Simulation summary

compound	case	functional	remark	initial-state O 1s core-level binding energy shift relative to the O average in the defect-free film [eV]	change in the atom's initial-state O 1s binding energy on introducing the defect [eV]
amorphous InGaZnO4 of low density (4.75 g/cm³)	O atom (bonded to 2 Ga and 1 Zn; 2.83 Å from the defect) at an O vacancy holding one H (charge +1; as H on metal; the missing O was bonded to 2 In and 1 Ga; nearest metals Ga at 1.7 Å, In at 2.0 Å, In at 2.4 Å, Ga at 3.3 Å and Zn at 3.8 Å)	r2SCAN meta-GGA	not checked against measurements; a learned potential made the glass; without the cell's charged background, about 0.2 eV higher per unit of positive charge; with the core hole its sign may differ	0.03	0.17